Computed values

amorphous indium-gallium oxide (1:5 In:Ga), Ga atom (bonded to 5 O; to 4 O without the defect; 3.36 Å from the defect) at an O vacancy holding one H (charge -1; as H on metal; the missing O was bonded to 3 Ga; nearest metals Ga at 1.4 Å, Ga at 1.9 Å, Ga at 2.0 Å, Ga at 3.2 Å and Ga at 3.5 Å); r²SCAN (remark: such values missed their lab check; a learned potential made the glass; metals trap two of the electrons, and in HSE06 such forms are almost never as stable as charge +1); gallium-71 quadrupolar coupling C_Q -12.5 MHz; asymmetry η_Q of the quadrupole coupling tensor 0.76
Si–Si cleavage through NH₃-assisted water attack on SiH(OH)₂-SiH₃ (a molecular model of silicon) in aqueous solution, 1 M etchant, 3 more waters treated explicitly, associative channel; LC-ωPBE-D3(BJ)/SMD//B3LYP-D4 (remark: this method missed its lab check; in ωB97M-V/SMD it lies below a neighboring minimum, so is no barrier from that side); Gibbs free energy of the first transition state (Si-O bond formation) relative to the separated reactants at 25 °C 47.7 kJ/mol; Gibbs free energy change from the isolated reactants to the second transition state (hydrogen transfer) at 25 °C 46.0 kJ/mol
β-silicon nitride, Hf_Si-Si_N complex, charge -2, spin 1/2, on the N site with 3 Si at a mean 1.74 Å, about C1 symmetry, nucleus: Hf with 4 N at 2.07 to 2.93 Å, part of the defect, 2.78 Å from the atom with the most spin; DD-PBE0 on HSE06 geometries (remark: the isotropic part lacks core polarization); isotropic hyperfine coupling constant of ¹⁷⁷Hf 66.2 MHz; ¹⁷⁷Hf anisotropic hyperfine parameter b (A∥ = a + 2b) 8.63 MHz
a-In–Ga–Zn–O with cation ratio In:Ga:Zn = 1:3:2, Zn atom (neighbours O at 1.96, 2.07 and 2.23 Å; H at 1.56 Å; nearest metal Zn at 2.79 Å; 1.56 Å from the defect) at interstitial H (charge -1; as H on metal; nearest metals Zn at 1.6 Å, Ga at 1.9 Å, Ga at 2.7 Å, Zn at 2.7 Å and Zn at 3.6 Å); HSE06 on r2SCAN geometries (remark: such values missed their lab check; a learned potential made the glass; usually not the lowest form at this charge); electric quadrupole interaction constant C_Q(⁶⁷Zn) -37.6 MHz; asymmetry η_Q of the quadrupole coupling tensor 0.68
indium phosphide in #216, O substituting for P at the P core of a 30° Shockley partial, Burgers vector 1/6⟨112⟩, line along ⟨110⟩, glide plane (111), core structure: glide set, with its core atoms paired along the line, one defect per 16.7 Å of line; HSE06 on r2SCAN geometries (remark: the same calculation in r2SCAN missed its lab check in Si; includes the potential of a charged line, which depends on the cell); defect–dislocation interaction energy at E_F = E_g/2 above the VBM, attraction counted as positive, charge -1 at the core and +1 in bulk 0.90 eV; dislocation binding energy of the defect with charge +1, positive if attractive 0.51 eV
one S atom on a free-standing h-BN sheet, one layer thick, with a 21.8° tilt boundary of pentagonal and heptagonal rings containing B–B bonds, incident from the upper side and resting where it lands, relaxed defect with inequivalent faces; r2SCAN+rVV10 (remark: bonds of the sheet break open); z − z_mid (height above the sheet's mid-plane) 1.94 angstrom; AIM atomic charge q(S) -1.23 e; site-projected magnetic moment of S inside its PAW sphere 0.00 Bohr magnetons; distance from the guest S to the nearest B atom in the sheet 1.84 angstrom; maximum displacement magnitude u_max among sheet atoms 0.60 angstrom; total spin magnetic moment 0.00 Bohr magnetons
AlCTi₂ in #194, diffusion of interstitial iron; optB86b-vdW on r2SCAN geometries (remark: not checked against measurements); migration energy in the (001) plane 0.37 eV; upper bound on the barrier to 3D long-range migration, E_m 4.57 eV; transition-state solution energy of Fe, highest saddle, vs. elemental bulk Fe 1.59 eV
silicon, Al_Si-Crᵢ complex, spin state with total moment 4 μB for defect charge +1 and 5 μB for defect charge 0; HISS (remark: such values missed their lab check); 0 K emission peak width (FWHM) for capture of a CBM electron by the +1 charge state 0.10 eV
ZrO₂:La,Cl (antipolar Pbca, La = 3.12% of cations, Cl = 1.56% of anions), fully relaxed, single Zr₃₁LaO₆₃Cl SQS; r2SCAN+rVV10; Bader charge of La (average) 2.16 e; Bader charge of Zr (average) 2.68 e; Bader charge of O (average) -1.34 e; Bader charge of Cl (average) -0.69 e
clean anatase-TiO₂(101) slab, F atom (bonded to C; one of 5 alike) of intact adsorbed hexafluoroacetylacetone (enol), adsorbed at an areal density of 0.86/nm²; r2SCAN ΔSCF on r2SCAN+rVV10 geometries (remark: its lab check passed, but had no case like this; at best metastable, as a reacted form is lower); F 1s binding energy (referenced to the vacuum level of the adsorbate-free surface, calibrated to one measured line) 693.67 eV
cuprite cuprous oxide, point defect Rh_Cu; r²SCAN; d_min(Rh–O), q = +1 1.99 angstrom; rhodium displacement from the lattice site in the +1 charge state 0.01 angstrom; d_min(Rh–O), q = -1 2.07 angstrom; rhodium displacement from the lattice site in the -1 charge state 0.00 angstrom
an extra Ga atom in amorphous HfO2, charge +2, Fermi level at mid-gap, mean over cells' lowest sites; r2SCAN+rVV10 on r2SCAN geometries (remark: not checked against measurements; a learned potential made the glass; charge or spin leaves the guest in some cells); solution energy with respect to elemental bulk Ga 0.29 eV; E_sol vs. isolated Ga atom -2.74 eV